DFT results

LaZrCo2Si2 in P-3m1
functional: MACE-MPA-0 (machine-learned potential)
G_Hill: 59.30 GPa
polycrystalline Young's modulus (Hill): 152.1 GPa
elastic modulus C11: 226.4 GPa
elastic modulus C12: 95.87 GPa
elastic modulus C13: 55.12 GPa
elastic modulus C33: 192.7 GPa

B2 CoFe in Pm-3m, (110) plane strained biaxially by -1.2%
functional: MEAM (force field)
softest optical mode frequency at q = 0 (negative if unstable): 281.9 cm⁻¹

RbO in Immm, at the lattice parameters of CsO
functional: DFT-LDA
theoretical direct band gap: 1.476 eV

LaAuCo2 in R3m
functional: SevenNet-0 (machine-learned potential)
bulk modulus: 91 GPa

HfRuI6 in P-31m, (0001) plane strained biaxially by -0.75%
functional: DFT-LDA
volume: 32.7 Å^3/atom

YSeO in Cmce
functional: r2SCAN+D3(BJ)
remark: doubtful
electron band mass: 0.41 m0

MnRh2 in C2/m
functional: GGA-PBEsol
remark: not the ground state
near-Fermi-level density of states (DOS, window half-width ≈ 0.2 eV): 1.264 states/eV per atom
degree of spin polarisation around EF: 37.16 %
G_Hill: 128.6 GPa
polycrystalline Young's modulus (Hill): 320.9 GPa
highest spin magnetic moment among all atomic sites: 2.810 μB
νH: 0.248

ScPd2Ga2 in P-3m1
functional: PET-OMAD-S (machine-learned potential)
softest optical mode frequency at q = 0 (negative if unstable): 103.7 cm⁻¹

Hg4ZnS4Se in R3m, at the lattice parameters of Cd4ZnS4Se
functional: r2SCAN meta-GGA
softest optical mode frequency at q = 0 (negative if unstable): 16.70 cm⁻¹

zinc-blende magnesium oxide
functional: GW (G₀W₀@r2SCAN)
theoretical direct band gap: 6.122 eV
experimental value: MgO (rock-salt, Fm-3m): band gap 7.8 eV (approximate)

TiHfNi in Fmmm
functional: GGA-PBEsol
near-Fermi-level density of states (DOS, window half-width ≈ 0.2 eV): 1.170 states/eV per atom
G_Hill: 24.54 GPa
polycrystalline Young's modulus (Hill): 69.73 GPa
unscreened plasma energy averaged over polarisation directions: 2.576 eV
orientation-averaged ρλ product: 16.34 10⁻¹⁶ Ω m²
νH: 0.420

Ta2HfW5 in Pmm2
functional: DFT-LDA
remark: doubtful: it includes the strain energy of another functional's geometry
formation energy from the elements: 0.14 eV atom⁻¹

Sr2ZnO2Cl2 in C2/m
functional: r2SCAN+D3(BJ)-ATM
remark: without LO-TO splitting
top zone-centre optical mode: 724 cm⁻¹

Ag2AuIn in P4/mmm
functional: r2SCAN meta-GGA
(ρλ)_ab: 8.774 10⁻¹⁶ Ω m²
ρ × λ parallel to the c axis: 10.44 10⁻¹⁶ Ω m²

RbCdClBr2 in P2_1/m, (001) plane strained biaxially by -1.5%
functional: r2SCAN meta-GGA
strain energy: 1.044 meV per atom
mean in-plane stress σ∥ (positive = tensile): -0.340 GPa

Ba2AgAuO4 in C2/m, +3.38% shear strain between [100] and [001]
functional: r2SCAN meta-GGA
remark: without LO-TO splitting
top zone-centre optical mode: 550 cm⁻¹